Calculated properties

HfMn6Sn6 (P6/mmm), +1.5% biaxial strain in the (0001) plane by DFT-PBE → strain perpendicular to the (0001) plane -0.595 %
Ca2SiCO6 (R32), -1.2% biaxial strain in the (0001) plane by DFT-PBE → strain perpendicular to the (0001) plane 1.399 %
B4Ga3InO12 (R32), ε_biax = -2.4% in the (0001) plane by DFT-PBE → strain perpendicular to the (0001) plane 1.975 %
14H-CSi (P3m1), ε_biax = -3.6% in the (0001) plane by DFT-PBEsol → strain perpendicular to the (0001) plane 0.870 %
Hf6NiSb2 (P-62m), ε_biax = +0.5% in the (0001) plane by DFT-PBEsol → strain perpendicular to the (0001) plane -0.461 %
Nb3Se7TeW (P3m1), ε_biax = +0.75% in the (0001) plane by r2SCAN+D3(BJ) → strain perpendicular to the (0001) plane -0.265 %
α-quartz SiO2 (P3121), -1% biaxial strain in the (0001) plane by DFT-PBEsol → strain perpendicular to the (0001) plane 0.189 %
CdI2-type HfSe2, ε_biax = -0.5% in the (0001) plane by PBE+D3(BJ) → strain perpendicular to the (0001) plane 0.189 %
AsO6PbSb (P312), ε_biax = -1% in the (0001) plane by DFT-PBE → strain perpendicular to the (0001) plane 0.958 %
Mo3ReS4Se4 (P3m1), -1.5% biaxial strain in the (0001) plane by PBE+D3(BJ) → strain perpendicular to the (0001) plane 0.606 %
Zn5SSe4 (R3m), +1% biaxial strain in the (0001) plane by DFT-PBEsol → strain perpendicular to the (0001) plane -0.648 %
hcp Co (P63/mmc), -0.8% biaxial strain in the (0001) plane by DFT-PBE → strain perpendicular to the (0001) plane 0.440 %
As2CaMn2 (P-3m1), ε_biax = +1% in the (0001) plane by DFT-PBE → strain perpendicular to the (0001) plane -0.524 %
HfTi2W8Zr (P3m1), ε_biax = -1.2% in the (0001) plane by DFT-PBE → strain perpendicular to the (0001) plane 1.115 %
Sc4InN5 (R-3m), -3% biaxial strain in the (0001) plane by DFT-PBE → strain perpendicular to the (0001) plane 1.416 %
Al2Ga3InN6 (P3m1), ε_biax = +2.4% in the (0001) plane by DFT-PBE → strain perpendicular to the (0001) plane -1.239 %